Calculated properties

Q: What does r2SCAN give for chalcopyrite BeCN2 in I-42d?
A: The incompressibility is 330 GPa.

Q: What does r2SCAN+D3(BJ) give for MgZn2O3 in P3m1 ([11-20] axis strained uniaxially by +2.4%)?
A: The volume per atom is 11.7 Å^3/atom.

Task: estimate the LDA result for K2VI5Br in I4mm.
Answer: maximum site-projected spin moment 1.299 μB

Q: What does PBEsol give for AgYTe2 in I-42d?
A: The volume per atom is 35.6 Å^3/atom.

Q: What does TASK give for antiperovskite Fe3CuN?
A: The net spin moment is 1.63 μB/atom.

Q: What does PBEsol give for Mg2Mn2S3Te in R3m?
A: The heat of formation is -0.70 eV atom⁻¹.

Q: What does HSE06 give for Hf2MoSiC4 in P3m1 (P3m1 ordered phase, 20% dissimilar pairs)?
A: The D(E) averaged from about 0.4 eV below to about 0.4 eV above EF is 0.252 states/eV per atom.

Q: What does MS0 give for SrCu2GeSe4 in P3221 (same cell size and shape as SrCu2GeS4)?
A: The calculated smallest direct gap is 1.413 eV.